DFT results

| Crystal | Case | Functional | Remark | Result |
|---|---|---|---|---|
| (101) surface of tetragonal (P42/nmc) HfO2 | indexed on the primitive cell, with water at a chemical potential of -1.0 eV from a free molecule's energy at 0 K, lowest termination found | r2SCAN+rVV10 | this method missed its lab check | surface energy 1.11 J/m² |
| trimethyl(pyrrolidino)silane adsorbed on α-cristobalite SiO2(101) with 2.4 OSiMe3 and 2.4 OH per nm² | coverage 0.61 per nm², intact | r2SCAN+rVV10 | distant slab atoms move, so it may depend on the cell's size; one of several forms of this termination | deformation energy of the surface 0.07 eV; deformation energy of the adsorbate 0.04 eV; interaction energy of the deformed adsorbate and surface -0.76 eV; nonlocal dispersion term of the adsorption energy -0.62 eV |
| amorphous InGaZnO4 quenched at 3 K/ps | O atom (neighbours Ga at 1.84 Å (which has 4 O), Ga at 1.86 Å (4 O), In at 2.18 Å (5 O)), defect-free, quenched sample 3 | HSE06 ΔSCF on r2SCAN geometries | not checked against measurements; a learned potential made the glass | core-level O 1s binding-energy shift (relative to its element's mean in the defect-free film) 0.44 eV |
| 4H-silicon carbide | complex of a germanium-for-silicon substitution and a hydrogen interstitial defect, 4H polytype, charge +1, Cs symmetry, local vibrational mode: the highest of 2, mainly a stretch of C-H | PBEsol at r2SCAN's lattice | - | harmonic wavenumber 2599 cm-1 |
| cyclo[CCHCHCHCH]* + O* → cyclo[CCCHCHCH]* + OH* on Ru(10-11) | - | harmonic transition-state theory on optB88-vdW//rev-vdW-DF2 | the same calculation in rev-vdW-DF2 missed its lab check on barriers | log10 of the forward rate constant in s⁻¹ (200 °C, per site at unit coverages) -2.2; log10 of the forward rate constant in s⁻¹ (300 °C, per site at unit coverages) 0.5; log10 of the forward rate constant in s⁻¹ (400 °C, per site at unit coverages) 2.4; log10 of the backward rate constant in s⁻¹ (300 °C, per site at unit coverages) 4.4 |
| Si(100)-(2×1), with one H on each dimer atom | reaction Si-H* + Hf(MeCp)2Me(OMe) → Si-Hf(MeCp)2Me* + MeOH (Hf(MeCp)2Me(OMe) = methoxo(methyl)bis(methylcyclopentadienyl)hafnium), 1.18 nm² cell, gas at 10 Pa | transition-state theory on ωB97M-V//r2SCAN+rVV10 | r2SCAN+rVV10 missed its lab check on sticking probabilities; a lower path may exist; the saddle may be that of another motion; with estimated vibrations | log10 of the rate constant of the reaction from the adsorbed state in s⁻¹ (250 °C) -3.5 |
| elementary step SiH3Br* + * → SiH2Br* + H* on Mo3Si(110) with Si termination | - | r2SCAN+rVV10//rev-vdW-DF2 | not checked against measurements | reaction energy (each species adsorbed separately) 0.28 eV |
| amorphous In-Ga-Zn-O (In:Ga:Zn = 10:1:1) | O atom (bonded to 3 In and 1 Zn at 1.96 to 2.18 Å), defect-free, quenched sample 1 | LAK on r2SCAN geometries | such values missed their lab check; a learned potential made the glass | quadrupole coupling C_Q of ¹⁷O 1.25 MHz |
| clean W(110) surface | tetrakis(tert-butoxo)hafnium adsorbed on a full inhibitor layer of butanethiol (bound by BuSH → C4H9* + S* + ½ H2; 2.7 per nm²), less one molecule per cell,, 1.48 nm² cell | transition-state theory on r2SCAN+rVV10 | not checked against measurements; with estimated vibrations | Arrhenius activation energy of molecular desorption (250 °C) 1.13 eV; log10 of the prefactor of molecular desorption in s⁻¹ (250 °C) 20.8; log10 of the rate constant of molecular desorption in s⁻¹ (150 °C) 7.3; log10 of the rate constant of molecular desorption in s⁻¹ (250 °C) 9.9; log10 of the rate constant of molecular desorption in s⁻¹ (350 °C) 11.6 |
| amorphous gallium zinc oxide with an atomic Ga:Zn ratio of 2:1 | Ga atom (bonded to 5 O; 3.96 Å from the defect) at an O vacancy (charge +2; the missing O was bonded to 3 Ga; nearest metals Ga at 2.0 Å, Ga at 2.2 Å, Ga at 2.4 Å, Zn at 3.1 Å and Ga at 3.1 Å) | LAK on r2SCAN geometries | such values missed their lab check; a learned potential made the glass; the sign means little, as η is near 1 | quadrupole coupling C_Q of ⁷¹Ga -17.7 MHz |
| sinoite (disilicon dinitride oxide) | complex of a nitrogen-site vacancy and a hydrogen interstitial defect, charge -1, spin 1/2, about C1 symmetry, nucleus: Si with 1 O at 1.65 Å, 2 N at 1.75 to 1.77 Å and 1 Si at 2.52 Å, 3.11 Å from the atom with the most spin | PBEsol on HSE06 geometries | this charge is never the stable one; the isotropic part lacks core polarization | isotropic ²⁹Si hyperfine coupling a -359 MHz; axial ²⁹Si hyperfine coupling b (A∥ = a + 2b) -17.0 MHz |
| amorphous Al2O3 with no terminating surface groups | reaction aniline → NHPh* + H* (by N-H scission), 1.11 nm² cell | ωB97M-V//r2SCAN+rVV10 | not checked against measurements; one patch of a glass that a learned potential made | reaction energy (from the separated reactants to the adsorbed products) -1.82 eV |